Crystal, Space group, System, Functional, Remark, Result
reaction Ru(CH2CHCH2)(CH2CHCH)(cod)* → Ru(CH2CHCH2)(cod)* + CH2CHCH* on Ru(0001), -, "cod: 1,5-cyclooctadiene", rev-vdW-DF2, this method puts whole depositions too far uphill, reaction energy at infinite separation of the adsorbed species -0.14 eV
Ge(100)-2×1 with the dangling bond of every dimer atom saturated by one H, -, "etch step (*Ge)2(*GeH)GeH + H2O(g) + H2O(g) → (*Ge)2GeH(OH) + *GeH2 + H2O(g) (H2O breaking the Ge-Ge dimer bond, with a second H2O as the proton's relay), 1.28 nm² surface cell", transition-state theory on HSE06-D3(BJ)//r²SCAN+rVV10 with a ωB97M-V cluster correction, r2SCAN+rVV10 missed its lab check on barriers, log10(k/s⁻¹) for barrier crossing from the adsorbed state at 25 °C -10.4; log10(k/s⁻¹) for barrier crossing from the adsorbed state at 250 °C -1.2; log10(k/s⁻¹) for barrier crossing from the adsorbed state at 600 °C 3.6
Mn substitution for Al at the (112)[1-10] symmetric tilt GB in CuAl2 (θ phase), -, area per solute atom of 0.83 nm², RPBE, not checked against measurements; the fracture surfaces are metastable, "Rice-Wang strengthening energy per solute atom (positive = strengthening, negative = embrittling), solute in its most stable site on either fracture surface 0.31 eV"
Zr2Ni2Sn, P4/mbm, -, r²SCAN, not checked against measurements; the lattice has imaginary phonons at 295 K in one or more functionals, percentage Sn s character of the projected density of states at the Fermi level 1 %; Sn-p fraction of the projected DOS at the Fermi energy 8 %
aqueous-phase scission of the Si-O linkage by H2SO4 in the Si(CH3)(OH)2-OSiH3 cluster representing a low-κ SiCOH dielectric, -, "3 extra explicit H2O, [preassociated etchant] = 1 M, associative mechanism", ωB97M-V/SMD//B3LYP-D4, this method missed its lab check, "gas-phase electronic energy component of the Gibbs free energy of activation at 25 °C -100.0 kJ mol⁻¹; continuum solvation term of the activation Gibbs energy ΔG‡ at 25 °C 118.8 kJ mol⁻¹; ZPE correction to the activation free energy at 25 °C 4.9 kJ mol⁻¹; thermal contribution to the activation enthalpy (excluding zero-point energy) at 25 °C -1.0 kJ mol⁻¹; entropic component of the activation free energy (−TΔS, 25 °C) 58.7 kJ mol⁻¹"
AlCl3 on a fluorinated bixbyite In2O3(111) slab with 3.4 F in bridging sites per nm², -, "adsorbed without dissociation, 0.56/nm²", RPBE-D3//r²SCAN+rVV10, "not checked against measurements; counts from the monomer, though the vapour can be largely dimers; a bond of the surface opens", E_ads (negative for stable adsorption) -2.15 eV
the reaction TaH2* + H* → TaH* + H2* on Si-terminated TaSi2(10-12), -, -, r²SCAN+rVV10//rev-vdW-DF2, the same calculation in rev-vdW-DF2 missed its lab check; the surface itself rearranges, Ea relative to separately adsorbed reactants 1.26 eV
"W (110), bare", -, "tricarbonyl(trimethylenemethane)ruthenium adsorbed on a full inhibitor layer of aniline (bound by aniline → C6H6N* + ½ H2; 2.0 per nm²), less one molecule per cell,, 1.48 nm² supercell", optB88-vdW//r²SCAN+rVV10, not checked against measurements; the adsorbed molecule has taken so much charge that it has all but reacted, "energy of molecular adsorption, with negative values meaning bound -5.19 eV"